Simulation summary

ordered SrZn₀.₅Cd₀.₅OTe (Cm, monoclinic) was studied in MS2 (remark: doubtful: it includes the strain energy of another functional's geometry), where its formation energy referenced to the Cmc21 phases of SrZnOTe and SrCdOTe equals -5.600 meV/atom.